Simulation summary

compound; symmetry; functional; remark; result
Na2MgBrClI2; Immm; RS-DDH; -; calculated smallest direct gap 5.434 eV
rutile VO₂; -; r2SCAN; doubtful; lowest optical-branch frequency at the BZ center (negative for an imaginary mode) -291.6 cm⁻¹
Na₂POF₅; Imm2, #44; HSE06; -; calculated E_g 6.51 eV
Sb2O2S; Pnnm; r²SCAN+D3(BJ)-ATM; -; E_form -0.98 eV/atom